Task: estimate the r²SCAN result for the Σ9 (221)[1-10] symmetric tilt grain boundary in fluorite NiSi2 (remark: not checked against measurements).
Answer: GBE 0.744 J/m2 and excess volume per unit area 0.24 Å

Task: estimate the scalar-relativistic r2SCAN result for a pair of neutral P and Mn atoms in vacuum (classical trajectories on the repulsive branch of the lowest potential curve found, P impinging on stationary Mn, laboratory impact energy) (remark: not checked against measurements).
Answer: nuclear stopping power per unit atomic number density at 156 eV 215 eV Å², nuclear stopping power per unit atomic number density at 469 eV 388 eV Å², nuclear stopping power per unit atomic number density at 1564 eV 627 eV Å² and nuclear stopping power per unit atomic number density at 4691 eV 855 eV Å²

Task: estimate the transition-state theory on optB88-vdW//r2SCAN+rVV10 (no better than guessing on published processes) result for the initial uptake of tricarbonyl(2,3-dimethylbutadiene)ruthenium with no inhibitor on amorphous WO3 with 4.1 OH per nm² (a model of tungsten's native oxide) versus methylated amorphous SiO2 (a model of SiOCH), with 2.8 Si-CH3 and 1.4 OH per nm² (10 Pa precursor partial pressure) (remark: r2SCAN+rVV10 missed its lab check on sticking probabilities; first steps on ideal surfaces, not a film's selectivity; one patch of a glass that a learned potential made; the limits are for a further step that takes 1 s or no time; the slab may have a lower form; this approach missed its lab check on selectivity; uptake on SiOCH may be too low; uptake on oxidised W may be too low).
Answer: lower-bound estimate of the decadic logarithm of the uptake-rate ratio of oxidised W to SiOCH at 150 °C 1.9, lower-bound estimate of the decadic logarithm of the uptake-rate ratio of oxidised W to SiOCH at 250 °C -1.0, lower-bound estimate of the decadic logarithm of the uptake-rate ratio of oxidised W to SiOCH at 350 °C -0.7, upper limit of log10 of the uptake rate on oxidized W over that on SiOCH at 150 °C 6.7, upper limit of log10 of the uptake rate on oxidized W over that on SiOCH at 250 °C 7.4 and upper limit of log10 of the uptake rate on oxidized W over that on SiOCH at 350 °C 7.4

Q: What does CCSD(T)//PBE0-D3(BJ) give for the gas-phase reaction HfF4(NH3) → HfF4 + NH3 (remark: not checked against measurements)?
A: The bond dissociation enthalpy at 298 K is 99.3 kJ/mol.

Q: What does transition-state theory on optB88-vdW//r2SCAN+rVV10 give for the reaction [C2F3O2]* + HfCl4 → Cl* + [C2F3O2]HfCl3* at a full inhibitor layer of CF3COOH (bound by CF3COOH → C2O2F3* + ½ H2; 6.3 per nm²), less one molecule per cell, on clean Ru(0001) (at a gas pressure of 10 Pa, in a 1.57 nm² simulation cell) (remark: not checked against measurements; from a constrained structure, not a true saddle; the top may be a constrained point on the way into the layer; with estimated vibrations)?
A: The lg(r_net / s⁻¹) per site, competing pathways excluded, T = 150 °C is -9.8, the lg(r_net / s⁻¹) per site, competing pathways excluded, T = 250 °C is -8.0 and the lg(r_net / s⁻¹) per site, competing pathways excluded, T = 350 °C is -7.1.

Q: What does r²SCAN give for SiO2 in P3121 (α-quartz structure, in uniaxial strain normal to (0001), lateral lattice held)?
A: The in-plane normal stress component parallel to [2-1-10] at the stress maximum (positive if tensile) is 13.4 GPa, the in-plane normal stress perpendicular to [2-1-10] at maximum stress (tension positive) is 13.4 GPa, the shortest Si–O bond length at peak stress among bonds present in the unstrained crystal is 1.74 Å and the longest Si-O distance at maximum stress among pairs that are neighbours in the undeformed lattice is 1.84 Å.

Q: What does ωB97M-V/C-PCM//B3LYP-D4 give for the reaction HF + B(OH)2(OB(OH)2) → BF(OH)2 + B(OH)3 in aqueous solution (in pure water, 1 M undissociated molecules, continuum solvation only) (remark: ωB97M-V favors borates' fluorination far too much, to judge by measurements)?
A: The Gibbs free energy change for the reaction at 25 °C is -27.8 kJ/mol.

Q: What does r2SCAN on r2SCAN+rVV10 geometries give for a Ru atom (in C8H8O2Ru; bonded to 6 C, and to O of the surface) of the adsorbed product of the step Ru(chd)(CO)3 → Ru(chd)(CO)2* + CO (chd = 1,3-cyclohexadiene) on hydroxylated (0001) surface of α-Al2O3 with a bridging OH density of 15.3 nm⁻² (0.73 nm⁻² coverage) (remark: the product may have lower forms)?
A: The Bader effective charge of ruthenium in the ground state is 0.74 e, the Bader charge on Ru in the core-hole state, including the charge of the hole is 0.42 e and the Bader electron gain ΔN of the adsorbate in response to core ionization (overestimates the transferred charge) is 0.15.